tetragonal Y5PtS4 in I4/mmm, #139 by DFT-r2SCAN => shear modulus 46.1 GPa, Young's modulus E 118 GPa, Poisson coefficient 0.28, density 5.81 g/cm^3, modulus of hydrostatic compression 87.7 GPa, AU 1.0